Simulation summary

Within r2SCAN, Al3Ir2La (C2/m, #12) is found to have a nearest-neighbour bond length d(Ir–Al) of 2.42 angstrom and a nearest-neighbour bond length d(La–Ir) of 3.05 angstrom.
Within r2SCAN, CuU2Sb4 (P-4m2, #115) is found to have a nearest-neighbour bond length d(Cu–Sb) of 2.58 angstrom, a closest Sb–Sb contact distance of 3.08 angstrom and a nearest-neighbour bond length d(U–Cu) of 3.14 angstrom.
Within r2SCAN, GaHf4C3 (P63/mmc, #194) is found to have a nearest-neighbour bond length d(Hf–C) of 2.23 angstrom and a nearest-neighbour bond length d(Hf–Ga) of 2.93 angstrom.
Within r2SCAN, Sn3GaBa4 (Pmm2, #25) is found to have a nearest-neighbour bond length d(Ga–Sn) of 2.89 angstrom, a closest Sn–Sn contact distance of 2.96 angstrom, a nearest-neighbour bond length d(Ba–Ga) of 3.62 angstrom and a nearest-neighbour bond length d(Ba–Sn) of 3.62 angstrom.
Bi3InBa (Pmn21, #31) was studied in r²SCAN+rVV10, where its nearest-neighbour bond length d(In–Bi) equals 2.95 angstrom and its nearest-neighbour bond length d(Ba–Bi) equals 3.52 angstrom.
Within r2SCAN, Pt2ZnIn2 (Immm) is found to have a nearest-neighbour bond length d(Pt–Zn) of 2.52 angstrom and a nearest-neighbour bond length d(Pt–In) of 2.82 angstrom.
Within r²SCAN+rVV10, MgHgSe2 (P21/m) is found to have a nearest-neighbour bond length d(Hg–Se) of 2.51 angstrom and a nearest-neighbour bond length d(Mg–Se) of 2.68 angstrom.
TiNa2OS2 (P21/c, #14) was studied in r2SCAN, where its nearest-neighbour bond length d(Ti–O) equals 1.84 angstrom, its nearest-neighbour bond length d(Ti–S) equals 2.23 angstrom, its nearest-neighbour bond length d(Na–O) equals 2.46 angstrom and its nearest-neighbour bond length d(Na–S) equals 2.81 angstrom.
Within r2SCAN, Sn4Cu4Tm3 (Immm, #71) is found to have a nearest-neighbour bond length d(Cu–Sn) of 2.59 angstrom and a nearest-neighbour bond length d(Tm–Sn) of 3.00 angstrom.
KAlB14 (Imma) was studied in r2SCAN, where its closest B–B contact distance equals 1.77 angstrom, its nearest-neighbour bond length d(Al–B) equals 2.10 angstrom and its nearest-neighbour bond length d(K–B) equals 2.62 angstrom.
Sn3Pd5Ba (Cmcm, #63) was studied in r2SCAN, where its nearest-neighbour bond length d(Pd–Sn) equals 2.59 angstrom and its nearest-neighbour bond length d(Ba–Sn) equals 3.61 angstrom.
BiAu4Pd3 (Immm, #71) was studied in r2SCAN, where its closest Au–Au contact distance equals 2.74 angstrom, its nearest-neighbour bond length d(Pd–Bi) equals 2.82 angstrom and its nearest-neighbour bond length d(Pd–Au) equals 2.83 angstrom.
AgPtY2 (Pmc21, #26) was studied in r2SCAN, where its nearest-neighbour bond length d(Pt–Ag) equals 2.91 angstrom, its nearest-neighbour bond length d(Y–Pt) equals 2.93 angstrom and its nearest-neighbour bond length d(Y–Ag) equals 3.01 angstrom.
RhNi2 (C2/c, #15) was studied in r2SCAN, where its closest Ni–Ni contact distance equals 2.52 angstrom and its nearest-neighbour bond length d(Ni–Rh) equals 2.52 angstrom.
kappa-CoMo4Hf9 was studied in r2SCAN, where its nearest-neighbour bond length d(Hf–Co) equals 2.54 angstrom, its closest Mo–Mo contact distance equals 2.68 angstrom and its nearest-neighbour bond length d(Hf–Mo) equals 2.89 angstrom.
AgNiSe4 (P2/c) was studied in r2SCAN, where its nearest-neighbour bond length d(Ni–Se) equals 2.31 angstrom and its nearest-neighbour bond length d(Ag–Se) equals 2.62 angstrom.
IrCoTiZr (F-43m, #216) was studied in r2SCAN, where its nearest-neighbour bond length d(Ti–Co) equals 2.74 angstrom, its nearest-neighbour bond length d(Zr–Co) equals 2.74 angstrom and its nearest-neighbour bond length d(Zr–Ir) equals 2.74 angstrom.
TaTiYO6 (P21/c, #14) was studied in r2SCAN, where its nearest-neighbour bond length d(Ti–O) equals 1.76 angstrom, its nearest-neighbour bond length d(Ta–O) equals 1.84 angstrom and its nearest-neighbour bond length d(Y–O) equals 2.27 angstrom.
HfTi2Ni3PdAs4 (Pm) was studied in r2SCAN, where its nearest-neighbour bond length d(Ni–As) equals 2.33 angstrom, its nearest-neighbour bond length d(Pd–As) equals 2.44 angstrom, its nearest-neighbour bond length d(Ti–As) equals 2.51 angstrom and its nearest-neighbour bond length d(Hf–As) equals 2.69 angstrom.
MnZnTeSe (R3m, #160) was studied in r²SCAN+rVV10, where its nearest-neighbour bond length d(Zn–Se) equals 2.45 angstrom, its nearest-neighbour bond length d(Mn–Se) equals 2.54 angstrom and its nearest-neighbour bond length d(Zn–Te) equals 2.61 angstrom.
Cr4Si2O7Cl2 (Pc, #7) was studied in r²SCAN+U, where its nearest-neighbour bond length d(Si–O) equals 1.61 angstrom, its nearest-neighbour bond length d(Cr–O) equals 1.96 angstrom and its nearest-neighbour bond length d(Cr–Cl) equals 2.40 angstrom.
Within r²SCAN+U, Cr4OF11 (P1, #1) is found to have a nearest-neighbour bond length d(Cr–O) of 1.78 angstrom and a nearest-neighbour bond length d(Cr–F) of 1.90 angstrom.
Within r²SCAN+rVV10, CdSrTl2Cl6 (R-3, #148) is found to have a nearest-neighbour bond length d(Cd–Cl) of 2.61 angstrom, a nearest-neighbour bond length d(Sr–Cl) of 2.85 angstrom and a nearest-neighbour bond length d(Tl–Cl) of 3.18 angstrom.
Within r2SCAN, W3Ti (P4/mmm, #123) is found to have a nearest-neighbour bond length d(Ti–W) of 2.74 angstrom and a closest W–W contact distance of 2.74 angstrom.
Within r2SCAN, Ni13Ho4C4 (Cmmm, #65) is found to have a closest C–C contact distance of 1.36 angstrom, a nearest-neighbour bond length d(Ni–C) of 1.86 angstrom, a closest Ni–Ni contact distance of 2.38 angstrom and a nearest-neighbour bond length d(Ho–Ni) of 2.61 angstrom.
Within r²SCAN+rVV10, K4Sb3 (Cmcm, #63) is found to have a closest Sb–Sb contact distance of 2.79 angstrom and a nearest-neighbour bond length d(K–Sb) of 3.52 angstrom.
PtSbTe4 (P2/m) was studied in r²SCAN+rVV10, where its nearest-neighbour bond length d(Pt–Te) equals 2.72 angstrom and its nearest-neighbour bond length d(Sb–Te) equals 2.99 angstrom.
Within r2SCAN, La12AgIn3 (P4/mmm) is found to have a nearest-neighbour bond length d(La–Ag) of 3.51 angstrom, a closest La–La contact distance of 3.51 angstrom and a nearest-neighbour bond length d(La–In) of 3.56 angstrom.
Within r2SCAN, In3Au2PtSc3 (P-62m, #189) is found to have a nearest-neighbour bond length d(Pt–In) of 2.73 angstrom, a nearest-neighbour bond length d(Au–In) of 2.81 angstrom and a nearest-neighbour bond length d(Sc–Au) of 2.96 angstrom.
Within r²SCAN+U, Cr2AlYSr2O7 (Ima2, #46) is found to have a nearest-neighbour bond length d(Al–O) of 1.75 angstrom, a nearest-neighbour bond length d(Cr–O) of 1.97 angstrom, a nearest-neighbour bond length d(Y–O) of 2.30 angstrom and a nearest-neighbour bond length d(Sr–O) of 2.44 angstrom.
PuAcBa2O6 (P21/c, #14) was studied in r2SCAN, where its nearest-neighbour bond length d(Pu–O) equals 2.14 angstrom, its nearest-neighbour bond length d(Ac–O) equals 2.47 angstrom and its nearest-neighbour bond length d(Ba–O) equals 2.67 angstrom.
Within r²SCAN+U, WInMg2O6 (P1, #1) is found to have a nearest-neighbour bond length d(W–O) of 1.86 angstrom, a nearest-neighbour bond length d(Mg–O) of 2.00 angstrom and a nearest-neighbour bond length d(In–O) of 2.09 angstrom.